Calculated properties

Compound & Symmetry & Case & Theory & Result \\
\hline
monoclinic In$_{2}$Ga$_{3}$AlN$_{6}$ & Pm & +0.75% biaxial strain in the (001) plane & GGA-PBE & longest In–X distance (X = first-shell neighbor) 2.192 angstrom; out-of-plane strain normal to (001) -0.340 % \\
monoclinic Sc$_{4}$Ir$_{7}$Co & C2/m & +0.8% uniaxial strain along [001] & GGA-PBEsol & V/N 16.0 A^3/atom \\
InB3P4 & P-43m & +2.4% uniaxial strain along [111], other dimensions held & GFN1-xTB (tight binding) & strain energy 4.993 meV atom⁻¹; longitudinal stress in uniaxial tension (+) or compression (−) 4.240 GPa \\
ordered InSe$_{0.5}$S$_{0.5}$ & - & two-dimensional crystal & GGA-PBEsol & average nearest-neighbor distance 2.580 angstrom; distance between the outermost atomic planes 5.249 angstrom; unit-cell parameter a 3.919 angstrom; average In-site bond length (4 nearest neighbors) 2.629 angstrom \\